First-principles data

When an O atom (bonded to 1 In, 1 Ga and 2 Zn; 3.08 Å from the defect) at an O vacancy holding two H (charge +2; as one H on metal and a hydroxyl; the missing O was bonded to 2 In, 1 Ga and 1 Zn; nearest metals Ga at 1.7 Å, Zn at 2.0 Å, In at 2.6 Å, In at 2.9 Å and Ga at 3.1 Å) in low-density a-InGaZnO₄ (ρ = 5.53 g/cm³) is calculated with HSE06 on r²SCAN geometries (remark: such values missed their lab check; a learned potential made the glass; the sign means little, as η is near 1), the ¹⁷O quadrupolar coupling constant C_Q is 1.39 MHz.